With DFT-HSE06, we obtain for a neutral F vacancy in KTe3O6F (R-3) (44-atom cell, from the pure elements) an E_f of 4.57 eV.
With r2SCAN+SOC, we obtain for a CaIn3Bi2(110) slab (C2/c, no. 15) (11.2 Å film) (remark: doubtful: it includes the strain energy of another functional's geometry) a specific surface energy of 0.26 J m-2.
With GLLB-SC, we obtain for ordered SnHf0.25Zr0.75S3 (Pm, no. 6) a theoretical E_g of 1.85 eV.
Calculations on an IrNi3CuAl5(110) slab (P4mm, no. 99) (6.2 Å film) with DFT-HSE06 yield a density of states within about 0.2 eV of the Fermi energy of 0.340 states/eV per atom.
With r2SCAN+D4, we obtain for an As substitutional on S (site 4 of 6) in CdS (Cm, no. 8) (1 in 24) (remark: doubtful: the moment doesn't fit the electron count, so bands are partly filled on this k-mesh) a net spin magnetic moment per cell of 0.778 Bohr magnetons and a highest spin moment of any atom of 0.286 Bohr magnetons.
Calculations on BaPbO2 (Pmc2_1, no. 26) with vdW-DF-C09 (remark: doubtful: it includes the strain energy of another functional's geometry) yield a formation energy of -2.11 eV/atom.
Calculations on a Ti substitutional on Y in YFeSi (P4/nmm, no. 129) (1 in 8) with DFT-PBEsol yield a density of states within about 0.4 eV of the Fermi energy of 0.893 states/eV per atom.
With DFT-HSE06, we obtain for Cu substituting for Ge (site 3 of 3) in CaGe2O5 (P-1) (1 in 8) a substitution energy E_sub of 6.78 eV.